crystal  space group  system  functional  remark  formation energy [eV atom⁻¹]
Mg2ZnO3  Immm  -  PBEsol  doubtful: it includes the strain energy of another functional's geometry  -2.43
Sr2HfZrO6  P4/mmm, tetragonal  -  PBEsol  -  -3.42
SnWO5  Cm  -  PBEsol  -  -1.85
AsSbSeTe2  -  two-dimensional (2D) nanosheet  optB88-vdW  -  -0.04
SrCdVO4  I4mm, tetragonal  -  PBE  -  -2.10
Sn4GeSi7  Pm, monoclinic  -  PBE  doubtful: it includes the strain energy of another functional's geometry  0.15
Lu2AlGaO6  Cm, monoclinic  -  MACE-MPA-0 (machine-learned potential)  -  -3.06
Ga6AlSb7  Imm2  -  r2SCAN  -  -0.23
Sc5InN6  C2/m, monoclinic  -  LDA  doubtful: it includes the strain energy of another functional's geometry  -1.99
InAg3O2  R-3m, rhombohedral  -  MACE-MPA-0 (machine-learned potential)  -  -0.29
Mg2ZrGeO6  R3  -  MACE-MPA-0 (machine-learned potential)  -  -2.70
TlGaSeTe  P4_2/mcm, tetragonal  -  PBEsol  -  -0.42
Zn2Si2Se3Te3  Cm, monoclinic  -  PBE+D3(BJ)  -  -0.13
lanthanum lutetium oxide  P3m1, trigonal  -  revPBE  -  -3.30
Ti3PtSi4  Pm, monoclinic  -  PBE  -  -0.59
Sn3Ta3C4Ge2  P3m1, trigonal  -  MACE-MPA-0 (machine-learned potential)  doubtful: it includes the strain energy of another functional's geometry  0.44
Al8Se7S  Cm, monoclinic  -  MACE-MPA-0+D3(BJ) (machine-learned potential)  -  -0.69
Ga2AlBP4  P3m1  -  PET-OMAD-S (machine-learned potential)  -  -0.25
W3MoSi8  P2/m, monoclinic  -  PBE  -  -0.37
Cr4Mn4Ge7  I4/mmm, tetragonal  -  PBE  -  0.06
CdFeF4  P4/mmm, tetragonal  -  LDA  -  -2.09
Ge3Si7  R3m, rhombohedral  -  PET-MAD-S 1.6 (machine-learned potential)  -  0.01
Sn2Ta2O7  Fd-3m  -  RPBE  doubtful: it includes the strain energy of another functional's geometry  -2.11
Al4SbAs3  P-43m  -  PET-MAD-S 1.6+D3(BJ) (machine-learned potential)  -  -0.47